Simulation summary

compound, system, method, e²qQ/h of ²⁷Al [MHz], asymmetry of the EFG tensor, Voronoi spin population of the atom [electrons], spin-up minus spin-down p occupation in the atom's PAW sphere [electrons], d-orbital spin population in the atom's PAW sphere [electrons]
w-aluminum nitride, "substitutional Mg impurity at the Al site next to a substitutional B impurity at the Al site, charge 0, spin 1/2, about Cs symmetry, nucleus: Al with 4 N at 1.89 to 1.90 Å, 4.6 Å from the atom with the most spin, mean of 2 alike", DFT-HSE06, 1.03, 0.42, 0.003, 0.002, 0.001